Computed values

P63/mmc Ta4AlC3(0001) on P63/mmc Mg(0001) was studied in r²SCAN+rVV10, where its work of separation equals 3.23 J/m², its shortest distance across equals 3.04 Å and its contact potential equals 1.06 eV. I4/mmm TiGa3(101) on Fm-3m Au(111) was studied in r²SCAN+rVV10, where its work of separation equals 2.73 J/m², its shortest distance across equals 2.48 Å and its contact potential equals -0.804 eV. Within r²SCAN+rVV10, cubic vanadium dihydride (111) grown on cubic lanthanum(100) is found to have a work of separation of 1.91 J/m², a shortest distance across of 2.36 Å and a contact potential of 1.71 eV. Within r²SCAN+rVV10, Mn5Si3-type Y5Si3(0001) grown on fcc gold(110), lattice match 2 is found to have a work of separation of 3.82 J/m², a shortest distance across of 2.40 Å and a contact potential of -2.61 eV. Within r²SCAN+rVV10, P-3m1 BaMg2P2(0001) on F-43m GaSb(111)A is found to have a work of separation of 1.09 J/m², a shortest distance across of 2.46 Å and an interface dipole of -1.14 eV. Chevrel-phase Mo3Te4(10-11) grown on monoclinic scandium niobate (010) was studied in r²SCAN+rVV10 (remark: this method failed a lab check: work of separation), where its work of separation equals 0.522 J/m². I4/mcm Fe2B(001) on I4/m XeIF7(001) was studied in r²SCAN+rVV10 (remark: this method failed a lab check: work of separation), where its work of separation equals 3.71 J/m². platinum(111) in contact with Sr-terminated strontium zirconate (010) was studied in r²SCAN+rVV10 (remark: this method failed a lab check: a work of adhesion's change between two substrates), where its work of separation equals 1.11 J/m², its work of adhesion (at most twice the metal's surface energy) equals 1.11 J/m² and its contact angle equals 118 degrees. hexagonal lithium peroxide (10-12) grown on tetragonal tin dioxide (100) was studied in r²SCAN+rVV10, where its work of separation equals 1.92 J/m², its shortest distance across equals 1.81 Å and its interface dipole equals -2.26 eV. Ni(111) on SrHfO3(001) (orthorhombic perovskite structure) was studied in r²SCAN+rVV10 (remark: this method failed a lab check: a work of adhesion's change between two substrates), where its work of separation equals 1.55 J/m², its work of adhesion (at most twice the metal's surface energy) equals 1.55 J/m² and its contact angle equals 112 degrees. Within r²SCAN+rVV10, hexagonal tungsten carbide (11-20) grown on fcc copper(110), lattice match 4 is found to have a work of separation of 3.40 J/m², a shortest distance across of 1.94 Å and a contact potential of 0.245 eV. Within r²SCAN+rVV10, hexagonal cadmium sulfide (10-10) grown on cubic germanium(111) is found to have a work of separation of 1.25 J/m², a shortest distance across of 2.38 Å and an interface dipole of -0.152 eV. rock-salt lithium fluoride (100) grown on tetragonal tin(IV) fluoride (001) was studied in r²SCAN+rVV10, where its work of separation equals 0.204 J/m², its shortest distance across equals 2.21 Å and its interface dipole equals 0.217 eV. tetragonal tantalum arsenide (001) grown on cubic tantalum nitride (100) was studied in r²SCAN+rVV10, where its work of separation equals 1.36 J/m², its shortest distance across equals 2.19 Å and its contact potential equals 1.27 eV. trigonal platinum diselenide (0001) grown on orthorhombic YGe(001) was studied in r²SCAN+rVV10, where its work of separation equals 0.908 J/m², its shortest distance across equals 2.42 Å and its contact potential equals 1.68 eV. Within r²SCAN+rVV10, rhombohedral antimony telluride (0001) grown on palmierite-type strontium orthovanadate (0001) is found to have a work of separation of 0.295 J/m², a shortest distance across of 3.38 Å and an interface dipole of 0.581 eV. Within r²SCAN+rVV10, body-centered tetragonal indium(101) grown on orthorhombic Nb3B4(001), lattice match 4 is found to have a work of separation of 3.18 J/m², a shortest distance across of 2.81 Å and a contact potential of -0.0616 eV. Within r²SCAN+rVV10, P63mc MgTe(10-10) on P41212 TeO2(100) is found to have a work of separation of 1.05 J/m², a shortest distance across of 2.01 Å and an interface dipole of 1.32 eV. rocksaline MgMoN2(10-12) grown on cubic gallium arsenide (100), lattice match 2 was studied in r²SCAN+rVV10, where its work of separation equals 1.28 J/m², its shortest distance across equals 1.87 Å and its interface dipole equals 0.152 eV. Within r²SCAN+rVV10, cubic magnesium aluminate (111) grown on hexagonal molybdenum diselenide (0001) is found to have a work of separation of 0.765 J/m², a shortest distance across of 2.43 Å and an interface dipole of -0.522 eV. Within r²SCAN+rVV10, tetragonal Hf5Te4(110) grown on fcc copper(100) is found to have a work of separation of 1.80 J/m², a shortest distance across of 2.62 Å and a contact potential of -1.10 eV. orthorhombic zinc silicon nitride (100) grown on cubic argon(100), lattice match 3 was studied in r²SCAN+rVV10, where its work of separation equals 0.165 J/m², its shortest distance across equals 3.19 Å and its interface dipole equals 0.362 eV. trigonal tellurium(10-10) grown on cubic potassium hexachloroplatinate (111) was studied in r²SCAN+rVV10, where its work of separation equals 0.229 J/m², its shortest distance across equals 3.37 Å and its interface dipole equals -0.155 eV. Within r²SCAN+rVV10, Fm-3m BaTe(100) on Pca21 ZrO2(100) is found to have a work of separation of 0.787 J/m², a shortest distance across of 2.81 Å and an interface dipole of -0.794 eV. orthorhombic AlInN2(010) [wurtzite (10-10)] grown on orthorhombic BaPdS2(110) was studied in r²SCAN+rVV10, where its work of separation equals 0.943 J/m², its shortest distance across equals 2.70 Å and its interface dipole equals 1.31 eV. Within r²SCAN+rVV10, cubic zirconia(110) grown on cubic titanium cobalt antimonide (110) is found to have a work of separation of 1.68 J/m², a shortest distance across of 1.90 Å and an interface dipole of -1.59 eV. Fm-3m PbS(110) on F-43m BN(110) was studied in r²SCAN+rVV10, where its work of separation equals 0.337 J/m², its shortest distance across equals 3.06 Å and its interface dipole equals 0.0650 eV. Within r²SCAN+rVV10, tetragonal gold(I) iodide (001) grown on orthorhombic lead chloride (100) is found to have a work of separation of 0.135 J/m², a shortest distance across of 3.55 Å and an interface dipole of -0.0995 eV. Im-3m Ta(110) on R-3m RbLaS2(0001) was studied in r²SCAN+rVV10 (remark: this method failed a lab check: work of separation), where its work of separation equals 0.274 J/m². delafossite PtCoO2(0001) grown on orthorhombic barium titanate (100), lattice match 2 was studied in r²SCAN+rVV10 (remark: this method failed a lab check: work of separation), where its work of separation equals 2.89 J/m². orthorhombic Hf3AlN(001) grown on hexagonal tungsten carbide (11-20) was studied in r²SCAN+rVV10, where its work of separation equals 4.20 J/m², its shortest distance across equals 2.12 Å and its contact potential equals -1.14 eV. fcc aluminum(111) grown on orthorhombic Y4C5(010) was studied in r²SCAN+rVV10, where its work of separation equals 2.07 J/m², its shortest distance across equals 2.00 Å and its contact potential equals 0.958 eV.